{"formula": "triclinic AgF6Ni", "sg": "No. 2", "xc": "r2SCAN+U+rVV10", "calculated band gap [eV]": 0.5}
{"formula": "tetragonal CuLiS4SiZn", "sg": "No. 82", "xc": "HSE06", "calculated least direct gap [eV]": 3.58}
{"formula": "tetragonal bismuth(III) oxide (Bi2O3)", "sg": "No. 114", "xc": "HSE06", "calculated least direct gap [eV]": 2.86, "calculated band gap with spin-orbit coupling [eV]": 2.64, "density [g/cm³]": 8.73, "energy above competing phases [meV/atom]": 12, "measured": "band gap 2.58 eV (β, tetragonal), density 9.14 g/cm³ (β, tetragonal)"}
{"formula": "orthorhombic GdPSe", "sg": "No. 62", "xc": "r2SCAN", "largest atomic moment [μB]": 7.01, "magnetisation [T]": 0.00, "size of the spin polarisation at Fermi level [%]": 0.00, "lead of parallel spins over the best other order [meV per magnetic atom]": -5}